Formula  Space group  System  Method  Remark  Result
H3PO4-assisted hydrolysis of the Si–O bond in the SiO2 cluster model Si(OH)3-OSi(OH)F2 in aqueous solution  -  3 further explicit waters, etchant at 1 mol/L, associative path  ωB97M-V/SMD//B3LYP-D4  this method missed its lab check  gas-phase electronic contribution to the activation free energy at 25 °C 63.9 kJ/mol; solvation part of ΔG_act (continuum model, T = 25 °C) 5.1 kJ/mol; ΔZPE term of the free-energy barrier ΔG‡ at 25 °C -2.6 kJ/mol; thermal correction to ΔH‡ at 25 °C (ZPE not included) -6.6 kJ/mol; −TΔS‡ at 25 °C 14.0 kJ/mol
SiH2Cl2 on the Si-terminated (111) surface of NiSi2 precovered with 15.6 Ni/nm²  -  1.15 nm² cell  r2SCAN+rVV10//rev-vdW-DF2  the same calculation in rev-vdW-DF2 missed its lab check on clean surfaces; an adsorbed state may be short-lived; it may split as it lands  chemisorption or physisorption energy (negative if bound) -2.21 eV
prereaction complex for the ligand exchange GaHF2(g) + AlH3(g) → GaH2F(g) + AlH2F(g)  -  singlet  PBE0-D3(BJ)//ωB97X-D3(BJ)  not checked against measurements  enthalpy relative to the separated reactants at 298 K -90.6 kJ/mol
monoclinic zirconia  P21/c, no. 14  Pt interstitial defect (Pt_i), in the lowest form on its migration path  DFT-PBEsol  a rival form or path lies close; not checked against measurements  lowest principal value of the defect elastic dipole, q = +2, Fermi energy at the valence-band maximum (expansion positive) 6.6 eV; median eigenvalue of P_ij for q = +2 and E_F = E_v (positive = lattice expansion) 15.1 eV; largest principal value of the elastic dipole tensor in charge state +2 with the Fermi level at the VBM (positive for lattice expansion) 17.0 eV
reaction O2* → 2 O* on Ru(10-15) precovered with 0.6 cymene per nm²  -  1.69 nm² cell, cymene: p-cymene  harmonic transition-state theory on rev-vdW-DF2  this method missed its lab check on clean surfaces' barriers; the search may have missed a lower arrangement of the layer; any barrier to entering the layer is left out  log10 of the reactive sticking probability at 300 °C, assuming no blocking by the layer 0.0
interstitial hydrogen in amorphous tin zinc oxide (Sn:Zn = 1:1)  -  mean over sites  DFT-HSE06  a learned potential made the glass; not checked against measurements; only 5 of 18 sites gave a value; in r2SCAN it would probably ionise first at most sites; a larger cell would probably lower r2SCAN's barrier at some sites  min. single-hop energy barrier for hydroxyl formation from H bound to metal, charge state -1 0.78 eV
bare Cu(110) surface  -  ordered monolayer of the thiol C8H18S (R-SH → RS* + ½ H2, R = octyl)  optB88-vdW on rev-vdW-DF2 geometries  not checked against measurements; without the metal adatoms that real thiolates bind; a thicker slab binds a little more weakly; a small difference, which magnifies errors  differential reaction energy per molecule from 3.72 to 4.46 molecules/nm² (negative = favorable) -2.6 eV; differential reaction energy per molecule from 4.46 to 5.58 molecules/nm² (negative = favorable) -2.4 eV
SiO2 layer on Si0.75Ge0.25(001) strained to match silicon in-plane  -  Si dangling bond (backed by two Si and one Ge, a centre of the Pb family) with added OH near the interface, 0.9 Å into the Si0.75Ge0.25 from interface 1  DFT-r2SCAN  one site in one model; this method missed its lab check  O–H bond length in charge state 0 0.962 Å; harmonic ν(O-H) at charge state 0 3808 cm⁻¹; anharmonic O–H stretch-mode frequency at charge state 0 3638 cm⁻¹; harmonic ω(O-D) at charge state 0 2773 cm⁻¹; anharmonic O-D LVM wavenumber, q = 0 2681 cm⁻¹
hexagonal hafnium  P63/mmc, no. 194  interstitial Si diffusion  RPBE on r2SCAN geometries  the same calculation in r2SCAN missed its lab check  highest transition-state energy, with the substitutional dopant as the zero of energy 2.28 eV
Mo(110), with half a layer of O in threefold hollows (2×1)  -  surface Mo atom (bonded to O and 10 Mo, and to 2 C of the adsorbate; 1.0 Å below the adsorbate-free surface's top heavy atom) beside intact adsorbed tricarbonyl(1,3-cyclohexadiene)ruthenium, coverage 0.89 per nm²  PBEsol ΔSCF on r2SCAN+rVV10 geometries  its lab check passed, but had no case like this; a bond of the surface opens  Mo 3d5/2 BE (vs. E_F, one-point calibration to experiment) 228.28 eV; ΔBE(Mo 3d5/2) vs. the substrate peak 0.39 eV
CoSi  P213  free-standing 0.76 nm thick (111) film, 12 atomic layers, unlike faces with the top one Co-terminated and cut 0.71 Å above the next Si layer, with 3 F atoms/nm² adsorbed in an ordered layer on the top face  DFT-r2SCAN  magnetic here, unlike the bulk, perhaps spuriously; functionals differ widely on its moments  largest local magnetic moment on any atom 1.14 Bohr magnetons; lowest site magnetic moment (largest moment taken as positive) -0.06 Bohr magnetons; net total of the atom-resolved magnetic moments (25-atom cell) 9.41 Bohr magnetons
aluminum antimonide  -  substitutional C impurity at the Al site (C_Al), charge -1  DFT-r2SCAN  -  on-site IFC of C (isotropic) 7.8 eV/Å²